Calculated properties

[TASK on r²SCAN geometries] InAlP2 (P-4m2) with Be on 12.5% of the Al sites (1.4×10²¹ cm⁻³), ordered alloy, periodic array of neutral dopants, at the undoped r2SCAN lattice, no spin-orbit coupling (remark: the same calculation in HSE06 missed its lab check; the band edge that is followed isn't the host's outermost in this method): computed shift in band-gap energy when the undoped host is given as many holes, balanced by a uniform negative background charge = 0.064 eV
[LAK on r²SCAN geometries] SnO2 (P42/mnm) with P on 2.08% of the Sn sites (5.7×10²⁰ cm⁻³), periodic array of neutral dopants, at the undoped r2SCAN lattice, no spin-orbit coupling (remark: the same calculation in HSE06 missed its lab check): computed ΔEg (undoped host, same electron density, jellium background) = -0.001 eV, absorption-edge blueshift for the pristine host with as many added electrons and a uniform compensating background = 0.991 eV, m*e,opt of the undoped host at matched carrier density with jellium compensation = 0.350 m_0, unscreened free-carrier plasma energy of the undoped crystal with as many electrons and a uniform neutralising background = 1.50 eV
[TASK on r²SCAN geometries] BP (F-43m) with Se on 6.25% of the P sites (2.7×10²¹ cm⁻³), periodic array of neutral dopants, at the undoped r2SCAN lattice, no spin-orbit coupling (remark: the same calculation in HSE06 missed its lab check): computed ΔEg (undoped host, same electron density, jellium background) = -0.038 eV, m*e,opt of the undoped host at matched carrier density with jellium compensation = 0.416 m_0, unscreened free-carrier plasma energy of the undoped crystal with as many electrons and a uniform neutralising background = 2.98 eV
[TASK on r²SCAN geometries] magnesium-doped AlAs (F-43m) with a dopant concentration of 3.4×10²⁰ atoms/cm³ (1.56% of the aluminum replaced), non-SOC calculation, ordered array of neutral impurities, host at its undoped r2SCAN lattice constants (remark: the same calculation in HSE06 missed its lab check): computed shift in band-gap energy when the undoped host is given as many holes, balanced by a uniform negative background charge = 0.014 eV, hole optical effective mass (undoped host, same hole concentration, jellium background) = 0.540 m_0, ħω_p (unscreened, undoped host with jellium background, equal hole density) = 0.934 eV
[LAK on r²SCAN geometries] P-doped InGaZnO4 (R3m, 11.1% of Ga sites substituted, 1.4×10²¹ cm⁻³), crystal with separate Ga and Zn layers, neutral dopants in a periodic supercell, undoped r2SCAN lattice parameters, Cs site symmetry, without SOC (remark: the same calculation in HSE06 missed its lab check; another form is close in energy, and other methods may prefer it): computed ΔEg (undoped host, same electron density, jellium background) = 0.033 eV, absorption-edge blueshift for the pristine host with as many added electrons and a uniform compensating background = 1.894 eV, m*e,opt of the undoped host at matched carrier density with jellium compensation = 0.623 m_0, unscreened free-carrier plasma energy of the undoped crystal with as many electrons and a uniform neutralising background = 2.46 eV
[LAK on r²SCAN geometries] Sn-substituted BP (F-43m, B-site dopant fraction 3.12%, dopant concentration 1.3×10²¹ cm⁻³), non-SOC calculation, ordered array of neutral impurities, host at its undoped r2SCAN lattice constants (remark: the same calculation in HSE06 missed its lab check): computed ΔEg (undoped host, same electron density, jellium background) = -0.011 eV, m*e,opt of the undoped host at matched carrier density with jellium compensation = 0.416 m_0, unscreened free-carrier plasma energy of the undoped crystal with as many electrons and a uniform neutralising background = 2.11 eV
[LAK on r²SCAN+rVV10 geometries] 2H-WS2:Sb (P63/mmc, [Sb] = 3.7×10²⁰ cm⁻³, 1% of S sites), bulk layered host at its undoped r2SCAN+rVV10 lattice constants, regularly spaced neutral dopants, without spin-orbit effects (remark: the same calculation in HSE06 missed its lab check): computed shift in band-gap energy when the undoped host is given as many holes, balanced by a uniform negative background charge = 0.002 eV, hole optical effective mass (undoped host, same hole concentration, jellium background) = 0.693 m_0, ħω_p (unscreened, undoped host with jellium background, equal hole density) = 0.856 eV
[TASK on r²SCAN geometries] BP (F-43m) with S on 3.12% of the P sites (1.3×10²¹ cm⁻³), periodic array of neutral dopants, at the undoped r2SCAN lattice, no spin-orbit coupling (remark: the same calculation in HSE06 missed its lab check): computed ΔEg (undoped host, same electron density, jellium background) = -0.019 eV, m*e,opt of the undoped host at matched carrier density with jellium compensation = 0.386 m_0, unscreened free-carrier plasma energy of the undoped crystal with as many electrons and a uniform neutralising background = 2.19 eV
[TASK on r²SCAN geometries] diamond (Fd-3m) with 3.12% of the C atoms replaced by Al (5.5×10²¹ cm⁻³), non-SOC calculation, ordered array of neutral impurities, host at its undoped r2SCAN lattice constants (remark: the same calculation in HSE06 missed its lab check): computed shift in band-gap energy when the undoped host is given as many holes, balanced by a uniform negative background charge = 0.052 eV, hole optical effective mass (undoped host, same hole concentration, jellium background) = 0.500 m_0, ħω_p (unscreened, undoped host with jellium background, equal hole density) = 3.91 eV
[r2SCAN] α-Ga2O3 (R-3c) with Hf on 6.25% of the Ga sites (2.6×10²¹ cm⁻³), periodic array of neutral dopants, at the undoped r2SCAN lattice, no spin-orbit coupling (remark: the same calculation in HSE06 missed its lab check): computed ΔEg (undoped host, same electron density, jellium background) = -0.038 eV, m*e,opt of the undoped host at matched carrier density with jellium compensation = 0.536 m_0, unscreened free-carrier plasma energy of the undoped crystal with as many electrons and a uniform neutralising background = 2.58 eV
[TASK on r²SCAN geometries] ZnTe (F-43m) with Al on 6.25% of the Zn sites (1.1×10²¹ cm⁻³), periodic array of neutral dopants, at the undoped r2SCAN+rVV10 lattice, no spin-orbit coupling (remark: the same calculation in HSE06 missed its lab check): computed ΔEg (undoped host, same electron density, jellium background) = -0.040 eV
[TASK on r²SCAN geometries] P-4m2 Si3Ge with 3.8×10²⁰ Te atoms/cm³ occupying 3.12% of the Ge positions, atomically ordered alloy, neutral dopants on a regular lattice, r2SCAN cell of the dopant-free crystal, SOC off (remark: the same calculation in HSE06 missed its lab check): computed ΔEg (undoped host, same electron density, jellium background) = -0.025 eV